Crystal; Case; Theory; dav(Ti–O_ligand) [Å]; Average Ti–O(hydroxide) bond length [Å]; Mean bond length ⟨Ti–Ow⟩ [Å]; Number of hydrogen bonds accepted from the solute by outer-shell water molecules; Number of hydrogen bonds accepted from outer-sphere water molecules
aqueous [Ti(H2PO2)(OH)3(H2O)2]; "octahedral, singlet, ligand bound by 1 O; ligand, in any protonation state: hypophosphite"; B3LYP-D4/C-PCM with 12 explicit outer waters; 2.076; 1.844; 2.188; 5; 5